Simulation summary

Formula	Symmetry	System	Method	Remark	Result
OH- and H-passivated Si(100)-2×1 (one of each per dimer, OH lining one side of the row and H the other)	-	Si atom (in C3H9Si; bonded to 3 C, and to O of the surface) of the adsorbed product of the step O-H* + SiMe3(NMe2) → O-SiMe3* + HNMe2, coverage 0.85 per nm²	HSE06 ΔSCF on r2SCAN+rVV10 geometries	its lab check passed, but had no case like this; the product may have lower forms	Si 2p3/2 binding energy (referenced to the vacuum level of the adsorbate-free surface, calibrated to one measured line) 105.38 eV; silicon 2p3/2 core-electron binding energy shift (ΔCEBE) from the same level in the substrate 1.70 eV
the gas-phase reaction SF3 → SF2 + F	-	-	PBE0-D3(BJ)	not checked against measurements	DH_298 (bond dissociation enthalpy) 253.6 kJ mol⁻¹; ΔrS(298 K, 1 bar) 119 J/(mol K)
polar orthorhombic (Pca21) Hf0.5Zr0.5O2 with Sc on 6.25% of the cation sites and compensating vacancies on 1.56% of the O sites	-	clamped to the polar phase's (001) plane at +1% biaxial strain, in its own lowest orientation, one quasi-random Hf15Zr15Sc2O63 cell	r2SCAN+rVV10	-	volume per cation site 33.78 Å³; σ<sub>∥</sub> (mean in-plane stress, tensile positive) 2.5 GPa
low-k organosilicate glass (SiCOH) with a 1:3 CH3:Si ratio (Si<sub>30</sub>C<sub>10</sub>O<sub>55</sub>H<sub>30</sub> supercell)	-	reaction Si-CH3 + NH3 → Si-NH2 + CH4 of one molecule with one Si-CH3 bond, at one 1.83 Å bond picked for a low product, with the attacked Si bonded to 3 O and 1 C, and the leaving C to 3 H and 1 Si at angles of 109°, 112° and 113° to the bond	transition-state theory on r2SCAN+rVV10	not checked against measurements; the glass is a bond-switching model; no tunnelling or back reaction	log10 of the frequency factor in s⁻¹ at 25 °C, zero-point term included 16.4; decadic logarithm of the rate coefficient in s⁻¹ for a molecule in the site neighbouring the bond at 400 °C -0.4; common logarithm of the rate per bond in s⁻¹ at sorption equilibrium with 1 bar of gas at 400 °C -9.2; log10 of the frequency factor in s⁻¹ at 400 °C, zero-point term included 14.7; decadic logarithm of the rate coefficient in s⁻¹ for a molecule in the site neighbouring the bond at 900 °C 5.6; common logarithm of the rate per bond in s⁻¹ at sorption equilibrium with 1 bar of gas at 900 °C -2.8
transition state for diffusion of O into the Si-terminated C54-TiSi2(111) surface	-	axes a < b < c, 1.5 O atoms/nm², between its most stable site on the surface and that up to 2.15 Å deep	rev-vdW-DF2	the clean surface is partly reconstructed	height of the oxygen atom over the uppermost atoms of the pristine surface -1.38 Å; O–Si nearest-neighbour distance 1.81 Å; O–Ti nearest-neighbour distance 1.95 Å; AIM atomic charge q_O -1.53 e
TaN (tantalum mononitride)	P-6m2, hexagonal	freestanding 0.51-nm-thick (10-10)-oriented thin film, 4 atomic layers, unlike faces with the top one Ta-terminated	PBEsol on rescaled r2SCAN geometries	a lower magnetic state may have been missed	g(E<sub>F</sub>), electronic density of states per atom at the Fermi level 0.440 states/(eV atom)
clean Cu(111) surface	-	thiophene adsorbed, 0.88 nm² cell, gas at 10 Pa	transition-state theory on r2SCAN+rVV10	-	log₁₀ of the equilibrium fractional surface coverage of the undissociated molecule at 250 °C, reactions excluded -4.3
Ru/h-BN free-standing monolayer with a pentagon-heptagon grain boundary, tilt angle 21.8°, homoelemental N-N bonds (one Ru atom)	-	-	rev-vdW-DF2 on r2SCAN+rVV10 geometries	the same calculation in r2SCAN+rVV10 missed its lab check	E<sub>bind</sub> at the most favourable binding site, free-atom reference, positive when bound 2.20 eV; energy at the most stable site relative to an adatom on the pristine sheet -1.04 eV
TiO<sub>2</sub> in the rutile structure with Ti partially replaced by Be and Ta (1 and 2, respectively, in 8 formula units)	-	lowest arrangement found, stress-free, space group Cm, the ideal rutile cell's axes a ≤ b	PBEsol on r2SCAN+rVV10 geometries	not checked against measurements; the rutile cell is partly reconstructed	average Born effective charge of Ta along the a axis 7.47 e; mean tantalum dynamical effective charge along the b axis 8.04 e; mean Z*<sub>cc</sub>(Ta) 7.07 e; average Born effective charge of Ti along the a axis 5.26 e; mean titanium dynamical effective charge along the b axis 5.64 e; mean Z*<sub>cc</sub>(Ti) 6.79 e
InGaZnO4 (R3m) with Zr on 11.1% of the Zn sites (1.4×10²¹ cm⁻³)	-	crystal with Ga and Zn in separate layers, periodic array of neutral dopants, at the undoped r2SCAN lattice, no spin-orbit coupling	r²SCAN	the same calculation in HSE06 missed its lab check	Moss–Burstein shift from rigid-band filling of the pure host to the same electron concentration 1.882 eV; optical mass for the same number of electrons added to the frozen bands of the undoped host 0.639 m0; ħω_p (unscreened, undoped host in the RBA, equal electron density) 2.42 eV
a-Ga-Zn-O (cation ratio Ga:Zn = 1:5)	-	O atom (bonded to 1 Ga and 3 Zn; 3.02 Å from the defect) at interstitial H (charge -1; as H on metal; nearest metals Zn at 1.6 Å, Zn at 1.7 Å, Zn at 3.2 Å, Zn at 3.2 Å and Zn at 3.2 Å)	HSE06 on r2SCAN geometries	such values missed their lab check; a learned potential made the glass; usually not the lowest form at this charge; the sign means little, as η is near 1	electric quadrupole coupling constant C_Q of the O-17 nucleus 2.86 MHz
Ce-doped polar orthorhombic Hf<sub>0.5</sub>Zr<sub>0.5</sub>O<sub>2</sub> (Pca2₁) with Ce on 6.25% of cation sites	-	(111) film at -3% biaxial strain, one quasi-random Hf15Zr15Ce2O64 cell, uniform polarization reversal with the polar and spacer layers swapping roles	PBEsol	not checked against measurements	ferroelectric switching barrier 16.1 meV per formula unit; energy difference between the reversed and initial states at fixed dopant positions -1.4 meV per formula unit; half the switched polarization along c 54.6 μC/cm2
gaseous RuCpH(CO)2	-	name: dicarbonyl(cyclopentadienyl)hydridoruthenium	ωB97M-V without VV10//ωB97X-D3(BJ)	-	net dipole moment 3.22 D
AlAs (aluminium arsenide)	-	As on the Al site, in its lowest form at each charge	DD-r2SCAN	not checked against measurements	elastic dipole P at charge +2, Fermi level at the valence band maximum, with P<sub>ij</sub> = P δ<sub>ij</sub> (positive for expansion of the host) 1.1 eV
zinc-blende BP	F-43m	N on P's site, neutral, 1e20 defects/cm³	PBEsol (partly with r2SCAN force constants) + T-matrix and Boltzmann transport	the same calculation in r2SCAN missed its lab check	⟨τ<sub>ph</sub>-def⁻¹⟩ at 1.5 THz (mass difference only) 0.011 ns⁻¹; ⟨τ<sub>ph</sub>-def⁻¹⟩ at 2 THz (mass difference only) 0.035 ns⁻¹; ⟨τ<sub>ph</sub>-def⁻¹⟩ at 3 THz (mass difference only) 0.18 ns⁻¹; ⟨τ<sub>ph</sub>-def⁻¹⟩ at 4 THz (mass difference only) 0.59 ns⁻¹; ⟨τ<sub>ph</sub>-def⁻¹⟩ at 6 THz (mass difference only) 3.8 ns⁻¹; ⟨τ<sub>ph</sub>-def⁻¹⟩ at 8 THz (mass difference only) 16 ns⁻¹
second transition state in the aqueous oxidation of the Si-Si bond of SiH2-SiH2 in the ring SiH2(SiH2)3 (a cluster model of amorphous silicon) by peracetic acid	-	3 further explicit waters, etchant at 1 mol/L, multistep oxidation; at this point: Si-O forms, Si-Si breaks, O-O breaks and 2 H transfers	B3LYP-D4/C-PCM	-	silicon–silicon separation along the bond to the leaving group 2.457 Å; imaginary frequency (absolute value) 399 1/cm; forming Si–O bond distance 2.713 Å; angle of the bond being formed to the leaving-group bond 41 degrees
BH<sub>2</sub>I* dissociation to BH<sub>2</sub>* + I* at the (321) surface of molybdenum	-	-	r2SCAN+rVV10//rev-vdW-DF2	the same calculation in rev-vdW-DF2 missed its lab check; no saddle was found on the path	energy barrier of the proposed pathway from the adsorbed reactant 0.00 eV; E<sub>max</sub>(proposed path) − E(gas-phase reactant) -3.64 eV
non-crystalline HfO<sub>2</sub> with 6.7 surface OH groups per square nanometer	-	reaction O-H* + Hf(NMe2)4 → O-Hf(NMe2)3* + HNMe2 (Hf(NMe2)4 = tetrakis(dimethylamido)hafnium) at a full inhibitor layer of methoxytrimethylsilane (bound by SiMe3(OMe) + H* → SiC3H9* + CH4O; 2.5 per nm²), 1.19 nm² cell	optB88-vdW//r2SCAN+rVV10	not checked against measurements; a surface atom is drawn up, over an unknown barrier; one patch of a glass that a learned potential made; the top may be a constrained point on the way into the layer	transition-state level, with the zero of energy at the separated reactants 0.39 eV; activation barrier from the adsorbed state 1.56 eV; E<sub>TS</sub>(inhibited) − E<sub>TS</sub>(uninhibited), each at its best site 2.40 eV
a-InGaZnO<sub>4</sub> (cooling rate 270 K/ps)	-	O atom (neighbours Ga at 1.90 Å (which has 3 O), Zn at 1.97 Å (5 O), Ga at 2.02 Å (4 O), In at 2.19 Å (6 O); 3.03 Å from the defect) at an O vacancy (charge +1; the missing O was bonded to 2 In and 1 Ga; nearest metals Ga at 1.8 Å, In at 2.0 Å, In at 2.5 Å, Ga at 3.5 Å and In at 3.5 Å)	LAK on r2SCAN geometries	a learned potential made the glass; this form is never the stable one in HSE06	s-projected atomic spin population (PAW sphere) 0.005 electrons; p-projected spin density integrated over the atomic PAW sphere 0.044 electrons
the gas-phase protolysis WCl6 + HN(CH3)2 → W(N(CH3)2)Cl5 + HCl	-	-	PBE0-D3(BJ)//ωB97X-D3(BJ)	the same calculation in ωB97M-V missed its lab check on activation energies	activation enthalpy at 298 K relative to the separated reactants on the singlet surface 65.1 kJ mol⁻¹
a-In-Ga-O (cation ratio In:Ga = 3:1)	-	O atom (bonded to 4 In at 2.08 to 2.60 Å), defect-free, quenched sample 3	LAK on r2SCAN geometries	such values missed their lab check; a learned potential made the glass	electric quadrupole coupling constant C_Q of the O-17 nucleus 2.60 MHz
β-Si3N4(0001) with 6.0 NH2 and 6.0 NH per nm²	-	reaction N-H* + ZrCl4 → N-ZrCl3* + HCl (first ligand exchange), 1.50 nm² cell	transition-state theory on RPBE//r2SCAN+rVV10	r2SCAN+rVV10 missed its lab check on barriers; a higher saddle may lie on the way; the products lie above the transition state	decadic logarithm of the rate per available site in 1/s, from the gas phase over the barrier, at 1 Torr and 300 °C -9.0; decadic logarithm of the rate per available site in 1/s, from the gas phase over the barrier, at 1 Torr and 400 °C -7.5
amorphous In-Ga-Zn oxide (In:Ga:Zn = 1:2:1)	-	Zn atom (bonded to 4 O at 1.91 to 1.99 Å), defect-free, quenched sample 4	r2SCAN with semicore states	such values missed their lab check; a learned potential made the glass	⁶⁷Zn quadrupole coupling constant (C_Q) 17.4 MHz
amorphous SiO2 with 4.1 OH per nm²	-	reaction OH* + MeSO3H → O3SMe* + H2O (MeSO3H = methanesulfonic acid), 1.45 nm² cell, gas at 10 Pa	transition-state theory on ωB97M-V//r2SCAN+rVV10	r2SCAN+rVV10 missed its lab check on sticking probabilities; one patch of a glass that a learned potential made; the slab has a lower form	log10 of the net rate per site in s⁻¹ at 150 °C, ignoring competing reactions 3.0; log10 of the net rate per site in s⁻¹ at 250 °C, ignoring competing reactions 2.1; log10 of the net rate per site in s⁻¹ at 350 °C, ignoring competing reactions 1.3; log10 of the net rate per site in s⁻¹ at 450 °C, ignoring competing reactions 0.7